Calculations on the reaction Ru(Me-amd)2(CO)2* → Ru(Me-amd)(CO)2* + Me-amd* on Ru(10-15) precovered with 5.9 CO per nm² (1.69 nm² cell, Me-amd: N,N'-dimethylacetamidinate) with r2SCAN+rVV10//rev-vdW-DF2 (remark: the same calculation in rev-vdW-DF2 missed its lab check on clean surfaces' barriers) yield an activation barrier from the adsorbed reactant of 0.38 eV and an energy of the transition state less that on the clean surface, both relative to the gas of 0.51 eV. Calculations on the reaction AlH3(N(CH3)3)* → AlH3* + N(CH3)3* on Mo(110) precovered with 10.7 O per nm² (1.12 nm² cell) with r2SCAN+rVV10//rev-vdW-DF2 (remark: the same calculation in rev-vdW-DF2 missed its lab check on clean surfaces' barriers; the layer rearranges into a higher form than its reference, and a lower one may exist; an adsorbed state may be short-lived; it may split as it lands; the layer has a lower arrangement that the search missed; only an estimate, as no saddle converged; further bonds break past the saddle) yield an activation barrier from the adsorbed reactant of 1.41 eV.